| formula | space group | system | functional | computed energy gap [eV] |
|---|---|---|---|---|
| K<sub>3</sub>CO<sub>3</sub>F | R-3c | under biaxial strain of +2% in the (10-10) plane, other dimensions fixed | LDA | 3.35 |
| ordered Sn<sub>0.25</sub>Si<sub>0.75</sub>O<sub>2</sub> | Immm | - | PBE0@PBE | 6.31 |
| ordered Si<sub>1.5</sub>Ge<sub>0.5</sub>C | Imm2 | under biaxial strain of -3% in the (001) plane, other dimensions fixed | MS2 | 0.00 |
| Sr<sub>2</sub>Pt<sub>5</sub>Cd<sub>5</sub> | Amm2 | - | r²SCAN+D3(BJ)+SOC | 0.00 |